Q: What does PBEsol give for the (010) Hg2Zn3S2Te3 surface (Imm2) (film thickness 8.5 Å)?
A: The E_surf is 0.2 J/m2.

Q: What does r2SCAN+SOC give for the (110) HfZrMoZn surface (P4mm) (film thickness 7.1 Å) (remark: doubtful: it includes the strain energy of another functional's geometry)?
A: The E_surf is 2.0 J/m2.

Task: estimate the PET-OMat-S (machine-learned potential) result for the (100) YMoN3 surface (Ama2) (film thickness 11.2 Å).
Answer: E_surf 1.1 J/m2

Task: estimate the HISS result for the (100) MgCu2GeSe4 surface (I-42m) (film thickness 5.7 Å) (remark: doubtful: it includes the strain energy of another functional's geometry).
Answer: E_surf 0.4 J/m2

Q: What does PET-MAD-S 1.6 (machine-learned potential) give for the (11-20) surface of SnGe3C2 (P3m1) (7.2 Å film)?
A: The E_surf is 1.1 J/m2.

Q: What does r2SCAN+D3(BJ) give for the (010) La2ZnIrO6 surface (P21/c) (film thickness 11.5 Å)?
A: The E_surf is 1.6 J/m2.

Q: What does PET-MAD-S 1.6 (machine-learned potential) give for the (001) AuBiAs surface (P213) (film thickness 6.6 Å)?
A: The E_surf is 0.5 J/m2.

Task: estimate the HSE06 result for the (100) surface of BiPO4 (Cmcm) (3.5 Å film).
Answer: E_surf 0.4 J/m2

Q: What does PBEsol give for the (001) Ca8Y surface (I4/mmm) (film thickness 5.4 Å)?
A: The E_surf is 0.5 J/m2.

Q: What does SevenNet-0 (machine-learned potential) give for the (010) Ga5P4Sb surface (Cm) (film thickness 5.9 Å)?
A: The E_surf is 0.6 J/m2.

Task: estimate the LDA result for the (010) surface of SbAlTe3 (P21/m) (4.0 Å film) (remark: doubtful: it includes the strain energy of another functional's geometry).
Answer: E_surf 0.2 J/m2

Q: What does LDA give for the (010) CrIrNi surface (P21/m) (film thickness 10.4 Å) (remark: doubtful: it includes the strain energy of another functional's geometry)?
A: The E_surf is 2.9 J/m2.

Q: What does PET-OMat-S (machine-learned potential) give for the (100) La2Ni2Sn surface (P4/mbm) (film thickness 11.2 Å)?
A: The E_surf is 0.9 J/m2.

Task: estimate the r2SCAN result for the (110) Ga2AsSb surface (Pmn21) (film thickness 8.1 Å).
Answer: E_surf 0.8 J/m2

Q: What does r2SCAN give for the (100) YBiSe surface (P4/nmm) (film thickness 8.4 Å)?
A: The E_surf is 0.4 J/m2.

Q: What does SG4 give for the (010) surface of NbNiGe (Pnma) (7.5 Å film) (remark: doubtful: it includes the strain energy of another functional's geometry)?
A: The E_surf is 2.7 J/m2.

Task: estimate the r2SCAN result for the (010) surface of GaAlS2Se (Cm) (9.3 Å film) (remark: doubtful: the cells may differ in a second way, such as a distortion that only some of them made, so their differences needn't come from the stated change).
Answer: E_surf 0.5 J/m2

Q: What does r2SCAN+rVV10 give for the (101) Sc3RuPd2 surface (P4/mmm) (film thickness 9.2 Å) (remark: doubtful: it includes the strain energy of another functional's geometry)?
A: The E_surf is 2.2 J/m2.

Task: estimate the AM05 result for the (11-20) surface of Sr2Ni3 (P-3m1) (8.1 Å film) (remark: doubtful: it includes the strain energy of another functional's geometry).
Answer: E_surf 1.2 J/m2

Task: estimate the LDA result for the (110) Cd2OSe surface (Cmc21) (film thickness 10.8 Å) (remark: doubtful: it includes the strain energy of another functional's geometry).
Answer: E_surf 0.6 J/m2

Task: estimate the LDA result for the (100) Zr4RhGa surface (I422) (film thickness 6.6 Å) (remark: doubtful: it includes the strain energy of another functional's geometry).
Answer: E_surf 2.2 J/m2

Q: What does SevenNet-l3i5 (machine-learned potential) give for the (100) BaMoFeP2 surface (I-4m2) (film thickness 7.7 Å)?
A: The E_surf is 0.9 J/m2.

Task: estimate the PBEsol result for the (010) HgZn2SSe2 surface (Cm) (film thickness 6.0 Å).
Answer: E_surf 0.4 J/m2

Task: estimate the r2SCAN result for the (10-10) ThPtAl surface (P-62m) (film thickness 12.5 Å).
Answer: E_surf 1.6 J/m2

Task: estimate the LDA result for the (110) AuGa surface (Pnma) (film thickness 6.2 Å) (remark: doubtful: it includes the strain energy of another functional's geometry).
Answer: E_surf 1.1 J/m2

Q: What does vdW-DF3-opt1 give for the (110) fluorite-type PtSn2 surface (film thickness 11.4 Å) (remark: doubtful: it includes the strain energy of another functional's geometry)?
A: The E_surf is 0.8 J/m2.

Q: What does optB86b-vdW give for the (110) surface of TaCoCuAl (F-43m) (4.2 Å film) (remark: doubtful: it includes the strain energy of another functional's geometry)?
A: The E_surf is 2.3 J/m2.

Task: estimate the BEEF-vdW result for the (101) Ba2Ag6As5 surface (I4/mmm) (film thickness 13.4 Å) (remark: doubtful: it includes the strain energy of another functional's geometry).
Answer: E_surf 0.6 J/m2

Task: estimate the HSE06 result for the (001) surface of PdPS (P213) (11.6 Å film) (remark: doubtful: it includes the strain energy of another functional's geometry).
Answer: E_surf 0.2 J/m2

Q: What does PBEsol give for the (010) NbRu4CuAl4 surface (Amm2) (film thickness 6.3 Å)?
A: The E_surf is 2.3 J/m2.

Task: estimate the PET-MAD-S 1.6 (machine-learned potential) result for the (11-20) surface of Li4SrBi2 (R-3m) (7.2 Å film).
Answer: E_surf 0.7 J/m2

Task: estimate the r2SCAN result for the (100) Cd2ZnS2Te surface (Imm2) (film thickness 4.1 Å).
Answer: E_surf 0.3 J/m2